Computed values

According to HISS, N replacing O, plus added H, near the interface of an amorphous HfO$_2$ layer on amorphous InGaZn$_4$O$_7$ (2.7 Å deep in a-InGaZn$_4$O$_7$, measured from interface 1) (remark: one site in one model; the glass itself may hold the carrier; the passivant doesn't stay bonded at the defect; includes a wider rearrangement of the stack; an unsure charge correction; its depth differs with its charge; the same calculation in HSE06 missed its lab check) has an ε(+6/+5) − E$_{VBM}$, a-InGaZn$_4$O$_7$ of 0.74 eV and an ε(+5/0) − E$_{VBM}$, a-InGaZn$_4$O$_7$ of 2.72 eV.

At the TASK level, oxygen vacancy with incorporated nitrogen near the interface between amorphous Al$_2$O$_3$ and the amorphous InGaZn$_4$O$_7$ beneath it (1.9 Å deep in a-Al$_2$O$_3$, measured from interface 1) (remark: one site in one model; a metastable level in HSE06; the glass itself may hold the carrier; the defect moves or rebonds away from this site; includes a wider rearrangement of the stack; its depth differs with its charge; the same calculation in HSE06 missed its lab check) shows an ε(+2/+1) − E$_{VBM}$, a-InGaZn$_4$O$_7$ of 0.62 eV.